Computed values

| crystal | space group | case | method | remark | electron affinity [eV] |
|---|---|---|---|---|---|
| GaAl3As3Sb | P3m1 | (11-20) surface, 6.1 Å film | DFT (PBEsol) | - | 4.59 |
| hexagonal CaCdPH | #186 | (11-20) surface plane, 6.3-Å-thick slab | hybrid DFT (HSE06) | - | 2.89 |
| rhombohedral MgS2 | #166 | (11-20) surface plane, 5.9-Å-thick slab | DFT (PBEsol) | - | 3.72 |
| monoclinic LuSeO3F | #11 | (1 0 0) surface plane, 8.5-Å-thick slab | TM | - | 3.10 |
| rhombohedral Ca2AuO2Br | #166 | (11-20) surface plane, 3.8-Å-thick slab | hybrid DFT (HSE06) | - | 1.62 |
| orthorhombic LiInS2 | #33 | (1 0 0) surface plane, 10.3-Å-thick slab | DFT (PBEsol) | - | 4.24 |
| rhombohedral ZnAl4As4Se | #160 | (11-20) surface plane, 8.0-Å-thick slab | rSCAN | - | 4.12 |
| cubic Cs2SeCl6 | #225 | (1 1 0) surface plane, 10.9-Å-thick slab | DFT (PBEsol) | - | 4.09 |
| triclinic ScSeS | #2 | (1 0 0) surface plane, 7.4-Å-thick slab | AM05 | - | 3.62 |
| monoclinic Hf4VS8Se2 | #8 | 2D form, 2-layer | r2SCAN+D3(BJ) | doubtful: the reference from which the result counts may be unsound | 6.02 |
| zinc blende LiCl | - | (1 1 0) surface plane, 15.4-Å-thick slab | DFT (PBEsol) | - | 1.72 |
| orthorhombic Lu2S2Te | #71 | (0 1 0) surface plane, 7.8-Å-thick slab | hybrid DFT (HSE06) | - | 3.13 |
| monoclinic Ag2CdSiS3Se | #8 | (0 1 0) surface plane, 11.7-Å-thick slab | DFT (r2SCAN) | - | 4.38 |
| hexagonal CsCoF3 | #194 | (11-20) surface plane, 12.5-Å-thick slab | hybrid DFT (HSE06) | doubtful: the run may have ended in a false, metastable or unconverged electronic or spin state | 1.67 |
| monoclinic Sr2ScBiO6 | #14 | (0 1 0) surface plane, 11.6-Å-thick slab | r2SCAN+D3(BJ)-ATM | - | 4.61 |
| monoclinic Y4N2STe2 | #12 | (1 1 0) surface plane, 11.1-Å-thick slab | hybrid DFT (HSE06) | - | 2.94 |
| MoSTe | Imm2 | sheet, 1 layer | hybrid DFT (HSE06) | - | 3.88 |
| monoclinic CdZnSeTe | #9 | (0 1 0) surface plane, 17.2-Å-thick slab | DFT (PBEsol) | - | 4.17 |
| tetragonal SrAg2Te2 | #139 | (1 0 0) surface plane, 8.4-Å-thick slab | rSCAN | - | 3.48 |
| monoclinic BiSb3S3Te3 | #6 | 2D form, layer count 1 | revTPSS | doubtful | 4.35 |
| rhombohedral InAl3Sb4 | #160 | (11-20) surface plane, 11.1-Å-thick slab | hybrid DFT (HSE06) | - | 4.05 |
| trigonal CaAlSiH | #156 | (11-20) surface plane, 6.2-Å-thick slab | hybrid DFT (HSE06) | - | 3.61 |
| trigonal Ga4NP3 | #156 | (11-20) surface plane, 9.2-Å-thick slab | hybrid DFT (HSE06) | - | 3.85 |
| monoclinic MgHg2SeTe2 | #8 | (0 1 0) surface plane, 9.0-Å-thick slab | HISS+SOC | - | 3.94 |